Calculated properties

## β-Mn2V2O7, (110) slab, 5.1 Å film
MACE-MPA-0 (machine-learned potential) results
specific surface energy: 0.5 J m-2

## LiCuH2 in I-42d, (110) surface, 7.5 Å film
PET-OMat-S (machine-learned potential) results
specific surface energy: 0.6 J m-2

## AgAl in R-3m, No. 166, (11-20) slab, 10.4 Å film
PW91 results
remark: doubtful: it includes the strain energy of another functional's geometry
specific surface energy: 0.8 J m-2

## ordered W0.5Mo0.5Si2 in Cmmm, No. 65, (100) slab, 11.2 Å film
r²SCAN results
specific surface energy: 2.4 J m-2

## TiVO4 in P-421m, No. 113, (100) slab, 6.8 Å film
vdW-DF-cx results
remark: doubtful: it includes the strain energy of another functional's geometry
specific surface energy: 1.1 J m-2

## GeSiN2O in P21, No. 4, (100) slab, 4.8 Å film
GGA-PBEsol results
specific surface energy: 1.7 J m-2

## MgHgO2 in P3m1, (11-20) surface, 8.4 Å film
GGA-PBEsol results
specific surface energy: 0.6 J m-2

## anatase-type ZrO2, (110) slab, 4.2 Å film
MACE-MPA-0 (machine-learned potential) results
specific surface energy: 1.6 J m-2
lab value: ZrO2 (phase not stated): mean surface energy 0.6 J/m²

## CaPbB4C4 in I422, No. 97, (100) slab, 5.4 Å film
GGA-PBE results
specific surface energy: 1.9 J m-2

## RuCoNi in P3m1, (11-20) surface, 6.4 Å film
MACE-MPA-0 (machine-learned potential) results
specific surface energy: 2.4 J m-2

## TiTaSi4 in Amm2, (010) surface, 5.3 Å film
PET-OMat-S (machine-learned potential) results
specific surface energy: 1.9 J m-2

## FeCoPt2 in Pmmm, No. 47, (110) slab, 8.7 Å film
EAM (force field) results
specific surface energy: 2.5 J m-2

## YSc2AlN4 in C2/m, (010) surface, 8.0 Å film
PET-OMAD-S (machine-learned potential) results
specific surface energy: 2.3 J m-2

## CrWB2 in Amm2, No. 38, (010) slab, 6.1 Å film
SevenNet-l3i5 (machine-learned potential) results
specific surface energy: 3.3 J m-2

## ZrSiC2 in P63mc, (11-20) surface, 6.6 Å film
GGA-PBE results
remark: doubtful: it includes the strain energy of another functional's geometry
specific surface energy: 1.2 J m-2

## Te in Cmmm, No. 65, (100) slab, 4.5 Å film
GGA-PBEsol results
specific surface energy: 0.5 J m-2